DFT results

iridium nickel oxide (IrNiO₄) [I4₁md, tetragonal], (110) slab, 6.6 Å film by DFT-PBEsol → mean nearest-neighbour distance 1.881 Å, extent of the slab's atomic coordinates along the surface normal 6.262 Å, shortest interatomic contact 1.853 Å
WSi2C3 [Imm2], (100) surface, 9.1 Å film by DFT-HSE06 → calculated band gap 0.00 eV